Simulation summary

## Hf₃TaAl₂C₂ (#156)
r2SCAN results
elastic shear modulus: 119 GPa
elastic modulus (E): 286 GPa

## ZrSiTe (#129)
r2SCAN+rVV10 results
elastic shear modulus: 43 GPa
elastic modulus (E): 102 GPa

## YVO3 (Pnma)
r2SCAN+rVV10 results
elastic shear modulus: 93 GPa
elastic modulus (E): 242 GPa

## SrCeO₃ (#62)
PBEsol results
elastic shear modulus: 53 GPa
elastic modulus (E): 139 GPa

## ordered In₀.₂₅Al₀.₇₅Sb (#215)
r2SCAN+rVV10 results
elastic shear modulus: 29 GPa
elastic modulus (E): 74 GPa

## TiCuIn (#63)
r2SCAN results
elastic shear modulus: 54 GPa
elastic modulus (E): 140 GPa

## Y4CuTe3 (Cmmm)
r2SCAN results
elastic shear modulus: 29 GPa
elastic modulus (E): 75 GPa

## Ca2FeAlO5 (Ima2)
r2SCAN+U results
elastic shear modulus: 74 GPa
elastic modulus (E): 189 GPa
lab value: Young's modulus 125 GPa

## ScTe₅ (#63)
r2SCAN+D4 results
elastic shear modulus: 11 GPa
elastic modulus (E): 28 GPa

## SrIr₂O₆ (#162)
r2SCAN results
elastic shear modulus: 41 GPa
elastic modulus (E): 109 GPa

## Rh₂ZrSi (#62)
r2SCAN results
elastic shear modulus: 67 GPa
elastic modulus (E): 181 GPa

## RbYMnWO6 (P21)
r2SCAN+U results
elastic shear modulus: 36 GPa
elastic modulus (E): 92 GPa

## Cu₂Zn₃Sb₄O₁₆ (#1)
r2SCAN+U results
elastic shear modulus: 34 GPa
elastic modulus (E): 86 GPa

## CuHgMn₂O₆ (#2)
r2SCAN+U results
elastic shear modulus: 38 GPa
elastic modulus (E): 106 GPa

## Th₃C₂O (#71)
r2SCAN results
elastic shear modulus: 84 GPa
elastic modulus (E): 214 GPa

## Zr₂NbGe₂ (#127)
r2SCAN results
elastic shear modulus: 97 GPa
elastic modulus (E): 239 GPa